compound, system, theory, remark, "energy difference ΔE for Si-site substitution in the first Si0.75Ge0.25 atomic layer, measured from the main interface site [eV]", energy for Si-site substitution in the SiO2 interior with respect to the main interfacial site [eV], energy change on moving from the main interface site to an interstitial site in the interior of SiO2 [eV]
interfacial In occupying Ge or Si lattice sites in the SiO2/Si0.75Ge0.25(001) heterostructure, 1.66·10¹⁴ at./cm², r²SCAN, energies inside the insulator are largely the cost of charging the slab; an idealized interface; this method failed its lab check, 1.26, 5.36, 1.03